{"formula": "gas-phase abstraction pathway from Ga(CH₃)₃ + O to Ga(CH₂)(CH₃)₂ + OH", "xc": "transition-state theory with Eckart tunneling on ωB97M-V//ωB97X-D3(BJ)", "remark": "in ωB97M-V at 300 °C it's limited by collisions, so only an upper bound; overstated, as the saddle lies below the reactants; the pair may be trapped as a complex", "common logarithm of the limiting high-pressure reaction probability per collision at 100 °C": 0.0, "common logarithm of the limiting high-pressure reaction probability per collision at 200 °C": 0.0, "common logarithm of the limiting high-pressure reaction probability per collision at 300 °C": 0.0, "common logarithm of the limiting high-pressure reaction probability per collision at 400 °C": 0.0}
{"formula": "gas-phase proton-transfer reaction TaH₂F₃ + H₂ → TaH₃F₂ + HF", "xc": "transition-state theory with Eckart tunneling on ωB97M-V//ωB97X-D3(BJ)", "remark": "this method missed its lab check on rates", "common logarithm of the limiting high-pressure reaction probability per collision at 100 °C": -22.9, "common logarithm of the limiting high-pressure reaction probability per collision at 200 °C": -18.8, "common logarithm of the limiting high-pressure reaction probability per collision at 300 °C": -16.1, "common logarithm of the limiting high-pressure reaction probability per collision at 400 °C": -14.2}
{"formula": "Ir(acac)(CO)₂(g) + HBr(g) → IrBr(CO)₂(g) + Hacac(g)", "case": "Hacac: acetylacetone (enol), acac: acetylacetonate", "xc": "transition-state theory with Eckart tunneling on ωB97M-V//ωB97X-D3(BJ)", "remark": "this method missed its lab check on rates", "common logarithm of the limiting high-pressure reaction probability per collision at 100 °C": -12.3, "common logarithm of the limiting high-pressure reaction probability per collision at 200 °C": -10.6, "common logarithm of the limiting high-pressure reaction probability per collision at 300 °C": -9.5, "common logarithm of the limiting high-pressure reaction probability per collision at 400 °C": -8.7}
{"formula": "gas-phase proton-transfer reaction W(OH)₂Cl₄ + H₂O → W(OH)₃Cl₃ + HCl", "xc": "transition-state theory with Eckart tunneling on ωB97M-V//ωB97X-D3(BJ)", "remark": "this method missed its lab check on rates", "common logarithm of the limiting high-pressure reaction probability per collision at 100 °C": -13.8, "common logarithm of the limiting high-pressure reaction probability per collision at 200 °C": -11.9, "common logarithm of the limiting high-pressure reaction probability per collision at 300 °C": -10.7, "common logarithm of the limiting high-pressure reaction probability per collision at 400 °C": -9.8}